Relaxed structures from a DFT study of the etch step (*O)Si(OH)3 + H2O(g) + H2O(g) → *OH + H2O(g) + Si(OH)4(g) (H2O breaking the last Si-O back bond, with a second H2O as the proton's relay; once the site has reacted with 2 H2O) on amorphous SiO2 with 4.1 OH per nm²

They can include metastable forms, forms that only their symmetry keeps from distorting, and reference structures, such as a clean host or a free molecule. Many lattices were held, and may come from another functional. Learned potentials proposed many of the starting structures, and made any amorphous part.

A slab (20 H, 64 O and 29 Si atoms), relaxed in r2SCAN+rVV10 with the first 34 atoms held:
113
Lattice="12.0481 0 0 -0.1842 12.0409 0 0 0 27.5" pbc="T T F"
H 6.495 8.504 6
H 1.397 2.37 6.221
H 5.891 4.253 6.189
H 11.44 11.547 6.235
O 0.269 11.591 6.618
O 0.771 2.226 6.933
O 8.161 3.645 7.092
H 10.633 4.226 7.212
Si 6.606 3.958 7.436
Si 6.571 8.685 7.449
Si 0.771 0.764 7.654
O 7.192 10.182 7.743
H 2.94 4.14 7.884
Si 9.444 3.98 8.027
O 5.941 2.668 8.148
O 7.549 7.546 8.092
O 5.076 8.57 8.086
O 2.237 0.405 8.21
O 6.488 5.182 8.481
O 9.145 0.083 8.704
O 11.695 0.874 8.784
O 9.067 5.368 8.81
O 3.884 10.753 8.875
O 9.703 2.679 8.951
Si 7.654 6.183 8.968
Si 7.948 10.878 9
Si 3.326 0.06 9.347
Si 10.2 1.178 9.301
Si 4.285 9.267 9.312
O 8.806 9.659 9.647
O 2.968 8.441 9.835
O 6.863 11.426 10.101
O 5.329 9.28 10.562
O 2.308 11.819 10.685
Si 2.942 4.257 9.357
O 2.937 5.855 9.503
Si 5.346 2.517 9.632
O 4.48 1.15 9.664
O 4.315 3.699 10.015
O 1.718 3.549 10.194
O 7.356 6.468 10.524
O 6.649 2.669 10.563
Si 2.855 7.021 10.588
O 10.236 1.027 10.905
Si 9.286 9.558 11.199
O 1.445 6.805 11.364
O 10.843 9.876 11.419
O 4.16 7.023 11.56
Si 1.275 3.225 11.733
Si 7.154 11.555 11.722
O 11.722 3.018 11.805
O 8.976 8.091 11.776
Si 7.494 2.593 11.937
O 9.033 3.126 11.896
Si 4.989 8.392 11.911
Si 7.7 7.118 11.951
O 8.461 10.664 12.039
Si 10.353 2.167 12.059
Si 2.07 0.252 12.166
O 7.604 1.014 12.224
O 2.079 1.897 12.282
O 0.38 11.768 12.3
O 6.414 7.945 12.512
O 1.68 4.517 12.668
Si 11.644 10.422 12.714
Si 1.209 6.077 12.793
O 6.041 11.031 12.784
O 4.016 9.212 12.901
O 6.663 3.404 13.04
O 8.081 6.003 13.045
O 0.596 9.21 13.118
O 2.828 11.584 13.277
O 11.74 6.144 13.372
O 10.365 1.471 13.499
H 3.75 2.472 13.591
O 2.049 7.029 13.844
O 10.699 10.897 13.941
Si 3.471 10.276 13.998
O 4.481 2.32 14.2
Si 1.304 8.424 14.348
Si 5.729 3.328 14.358
Si 6.22 10.916 14.422
Si 10.845 0.367 14.609
Si 8.373 6.156 14.634
O 5.197 4.817 14.726
O 9.7 7.083 14.825
O 7.097 9.592 14.83
Si 11.245 6.604 14.878
O 2.402 9.455 14.928
H 8.046 9.74 14.922
O 4.701 10.717 14.946
H 5.794 5.558 14.958
O 7.179 0.105 15.108
O 0.3 0.697 15.102
H 6.884 7.747 15.174
H 6.838 1.021 15.257
O 8.596 4.682 15.289
O 0.144 7.861 15.344
H 0.531 1.608 15.362
H 2.515 5.867 15.384
O 7.069 6.804 15.358
H 8.86 0.268 15.635
O 6.607 2.647 15.562
H 3.682 4.908 15.567
H 7.432 3.139 15.719
H 9.483 4.598 15.689
O 9.809 0.373 15.839
H 1.717 3.882 15.944
H 11.915 4.611 15.913
O 2.779 5.093 15.903
O 11.249 5.349 15.893
O 0.896 3.312 16.054
H 0.888 3.078 16.99

A slab (20 H, 64 O and 29 Si atoms), relaxed in r2SCAN+rVV10 with the first 34 atoms held:
113
Lattice="12.0481 0 0 -0.1842 12.0409 0 0 0 27.5" pbc="T T F"
H 6.495 8.504 6
H 1.397 2.37 6.221
H 5.891 4.253 6.189
H 11.44 11.547 6.235
O 0.269 11.591 6.618
O 0.771 2.226 6.933
O 8.161 3.645 7.092
H 10.633 4.226 7.212
Si 6.606 3.958 7.436
Si 6.571 8.685 7.449
Si 0.771 0.764 7.654
O 7.192 10.182 7.743
H 2.94 4.14 7.884
Si 9.444 3.98 8.027
O 5.941 2.668 8.148
O 7.549 7.546 8.092
O 5.076 8.57 8.086
O 2.237 0.405 8.21
O 6.488 5.182 8.481
O 9.145 0.083 8.704
O 11.695 0.874 8.784
O 9.067 5.368 8.81
O 3.884 10.753 8.875
O 9.703 2.679 8.951
Si 7.654 6.183 8.968
Si 7.948 10.878 9
Si 3.326 0.06 9.347
Si 10.2 1.178 9.301
Si 4.285 9.267 9.312
O 8.806 9.659 9.647
O 2.968 8.441 9.835
O 6.863 11.426 10.101
O 5.329 9.28 10.562
O 2.308 11.819 10.685
Si 2.948 4.269 9.351
O 2.976 5.868 9.48
Si 5.342 2.515 9.634
O 4.48 1.147 9.658
O 4.309 3.695 10.01
O 1.704 3.6 10.19
O 7.358 6.464 10.526
O 6.638 2.662 10.573
Si 2.866 7.018 10.579
O 10.233 1.038 10.906
Si 9.276 9.55 11.202
O 1.45 6.775 11.334
O 10.83 9.873 11.429
O 4.158 7.029 11.566
Si 1.246 3.245 11.713
Si 7.149 11.555 11.723
O 11.685 3.072 11.779
O 8.976 8.081 11.779
O 9.007 3.138 11.902
Si 4.994 8.393 11.913
Si 10.336 2.196 12.044
Si 7.471 2.589 11.954
Si 7.701 7.105 11.958
O 8.445 10.648 12.047
Si 2.048 0.271 12.149
O 7.621 1.008 12.225
O 1.998 1.9 12.25
O 0.36 11.775 12.284
O 6.417 7.941 12.515
O 1.649 4.515 12.694
Si 11.646 10.423 12.708
Si 1.207 6.096 12.783
O 6.03 11.045 12.786
O 4.028 9.226 12.905
O 6.641 3.374 13.072
O 8.085 5.993 13.053
O 0.61 9.225 13.107
O 11.728 6.178 13.339
O 2.782 11.59 13.278
O 10.381 1.496 13.487
O 2.046 7.045 13.819
O 4.562 2.093 14.002
Si 3.455 10.289 13.982
O 10.725 10.909 13.957
Si 1.309 8.422 14.337
Si 5.66 3.216 14.355
Si 6.196 10.936 14.422
H 1.765 3.71 14.54
Si 10.83 0.384 14.592
Si 8.363 6.1 14.649
H 3.961 1.73 14.686
O 4.963 4.629 14.717
O 7.024 9.588 14.848
Si 11.261 6.603 14.863
O 9.698 7.015 14.871
O 2.395 9.47 14.928
H 7.979 9.7 14.926
O 4.664 10.778 14.943
H 5.509 5.38 14.996
O 7.175 0.106 15.123
O 0.275 0.802 15.118
H 0.443 1.765 15.137
H 6.842 7.653 15.19
H 6.867 1.041 15.257
O 1.3 3.431 15.347
O 8.607 4.614 15.277
O 0.128 7.885 15.323
O 7.061 6.724 15.388
H 8.854 0.25 15.632
O 6.585 2.632 15.592
H 2.087 0.704 15.745
H 7.385 3.169 15.737
H 9.496 4.503 15.655
O 9.803 0.383 15.825
H 0.087 4.706 15.779
O 11.375 5.32 15.849
H 1.993 3.081 15.93
O 2.909 1.162 16.002
H 3.405 0.541 16.546
